Calculated properties

[HISS] m-HfO2, As replacing O (As_O), O site surrounded by 3 Hf atoms averaging 2.08 Å away, m_tot(q = +1) = 0 μB, m_tot(q = 0) = 1 μB (remark: it has rearranged away from the named sites; a lower electronic state was found; one charge is never the lowest (negative U); from an extrapolated curve; such barriers missed their lab check, and real ones can be far lower): classical electron trapping barrier from configuration-coordinate potential energy curves, defect charge +1 before capture = 0.05 eV
[HISS] 4H-SiC in P63mc, #186, interstitial Pt atom (Pt_i), total magnetic moment 1 μB for q = +1 and 0 μB for q = 0 (remark: such barriers missed their lab check, and real ones can be far lower): classical electron trapping barrier from configuration-coordinate potential energy curves, defect charge +1 before capture = 0.94 eV, electron capture barrier from Marcus theory (initial charge state +1) = 0.90 eV, non-radiative hole-capture barrier by Marcus theory, starting from charge state 0 = 0.15 eV
[HSE06 hybrid DFT] β-Ga2O3 in C2/m, interstitial Ga, net spin 1 μB at charge +2 and 0 μB at charge +1 (remark: one charge is never the lowest (negative U); the host also self-traps holes; such barriers missed their lab check, and real ones can be far lower): hole capture barrier Eb (classical, CCD, initial charge state q = +1) = 1.21 eV
[HISS] diamond cubic Si, Au substitutional paired with an interstitial F atom (Au_Si–F_i), total magnetic moment 1 μB for q = +1 and 2 μB for q = 0 (remark: it has rearranged away from the named sites; the spin is unsure; from an extrapolated curve; such barriers missed their lab check, and real ones can be far lower): classical electron trapping barrier from configuration-coordinate potential energy curves, defect charge +1 before capture = 2.45 eV, hole capture barrier Eb (classical, CCD, initial charge state q = 0) = 0.25 eV
[HSE06 hybrid DFT] β-Si3N4 in P63/m, P on N's site, on the N site with 3 Si neighbours at a mean 1.74 Å, net spin 1 μB at charge +1 and 0 μB at charge 0, in a metastable form at charge +1 (remark: one charge is never the lowest (negative U); one vibration describes it poorly; from an extrapolated curve; such barriers missed their lab check, and real ones can be far lower): hole capture barrier Eb (classical, CCD, initial charge state q = 0) = 0.02 eV, non-radiative hole-capture barrier by Marcus theory, starting from charge state 0 = 0.01 eV
[r2SCAN meta-GGA] α-quartz SiO2, F replacing O (F_O), total spin moment of 1 μB in the 0 charge state and 0 μB in the -1 charge state, with a metastable structure in the 0 charge state (remark: one charge is never the lowest (negative U); it has rearranged away from the named sites; one vibration describes it poorly; such barriers missed their lab check, and real ones can be far lower): classical electron trapping barrier from configuration-coordinate potential energy curves, defect charge 0 before capture = 0.01 eV, electron capture barrier from Marcus theory (initial charge state 0) = 0.00 eV, hole capture barrier Eb (classical, CCD, initial charge state q = -1) = 0.50 eV, non-radiative hole-capture barrier by Marcus theory, starting from charge state -1 = 0.10 eV
[DD-r2SCAN] alpha-GaN, Ca replacing Ga paired with an interstitial H atom (Ca_Ga–H_i), total magnetic moment 1 μB for q = +1 and 0 μB for q = 0 (remark: from an extrapolated curve; such barriers missed their lab check, and real ones can be far lower): hole capture barrier Eb (classical, CCD, initial charge state q = 0) = 0.03 eV, non-radiative hole-capture barrier by Marcus theory, starting from charge state 0 = 0.03 eV
[DD-r2SCAN] InGaZnO4 in P2/m, #10, Zn on the Ga site (Zn_Ga), ordered-cation model, N↑ − N↓ equivalent to 2 μB at q = +1 and 1 μB at q = 0, q = +1 not in its lowest-energy configuration but a metastable one (remark: from an extrapolated curve; such barriers missed their lab check, and real ones can be far lower): classical electron trapping barrier from configuration-coordinate potential energy curves, defect charge +1 before capture = 1.08 eV, electron capture barrier from Marcus theory (initial charge state +1) = 1.48 eV, hole capture barrier Eb (classical, CCD, initial charge state q = 0) = 0.02 eV, non-radiative hole-capture barrier by Marcus theory, starting from charge state 0 = 0.04 eV
[r2SCAN meta-GGA] wurtzite AlN, Y replacing Al paired with an Al-site vacancy (Y_Al–V_Al), total spin moment of 1 μB in the -2 charge state and 0 μB in the -3 charge state, with a metastable structure in the -2 charge state (remark: the carrier changes its orbital on the way; such barriers missed their lab check, and real ones can be far lower): classical electron trapping barrier from configuration-coordinate potential energy curves, defect charge -2 before capture = 2.44 eV, electron capture barrier from Marcus theory (initial charge state -2) = 1.52 eV, non-radiative hole-capture barrier by Marcus theory, starting from charge state -3 = 0.92 eV